DFT results

TlAg<sub>2</sub>SrCl<sub>8</sub> (thallium silver strontium chloride) [P2/m] / r2SCAN+rVV10 / net spin moment 0.00 Bohr magnetons per atom
Tl<sub>2</sub>ZrBr<sub>4</sub>Cl<sub>2</sub> [C2/m] / r2SCAN+rVV10 / average volume per atom 30.1 Å^3/atom
Y<sub>2</sub>Pt<sub>4</sub>Zn<sub>3</sub>Ga intermetallic [P-4m2] / r2SCAN / real part of the relative permittivity at 633 nm -9.5 / imaginary part of the dielectric function at 633 nm 14
SrTiSi<sub>2</sub>O<sub>7</sub> [C2] / r2SCAN / electron effective mass along a direction 24° from the reciprocal axis c* 17 m₀ / electron effective mass m<sub>e</sub>* at 7° to [10−1] 20 m₀ / electron effective mass along [010] 34 m₀
Rb2AgSrCl5 [Cmc21] / r2SCAN+rVV10 / average volume per atom 29.2 Å^3/atom
H<sub>2</sub>SO<sub>5</sub> [Pbca] / r2SCAN+rVV10 / average electron effective mass 2.20 m₀
Li2InGaS4 [I-4] / r2SCAN / electron effective mass in the ab plane 0.37 m₀ / electron mass parallel to the c-axis 0.39 m₀
Ba<sub>3</sub>MnRu<sub>2</sub>O<sub>9</sub> (barium manganese ruthenium oxide) [P-3m1] / r2SCAN+U / shear modulus of elasticity 76.8 GPa / E-modulus 196 GPa / Poisson ratio (ν) 0.27 / theoretical density 6.77 g/cm³ / bulk modulus (K) 144 GPa / universal elastic anisotropy (A<sub>U</sub>) 0.18
C<sub>4</sub>H<sub>14</sub>Br<sub>2</sub>N<sub>2</sub>O [C2/c] / r2SCAN+rVV10 / number of 2p electrons per nitrogen atom in filled states 3.6 / occupied N 2p band center relative to the valence band maximum -7.61 eV / number of 4p electrons per bromine atom in filled states 5.7 / occupied Br 4p band center relative to the valence band maximum -0.46 eV
La<sub>2</sub>Ir<sub>4</sub>ZnP<sub>3</sub> (lanthanum iridium zinc phosphide) [P-4m2] / r2SCAN / average interband dielectric loss factor ε″ over the 800–2500 nm band 21
CeAmZr<sub>2</sub>O<sub>7</sub> (cerium americium zirconium oxide) [Imma] / r2SCAN+U / theoretical density 7.33 g/cm³
FrUSe3 [Pm-3m] / r2SCAN+rVV10 / enthalpy of formation -1.45 eV/atom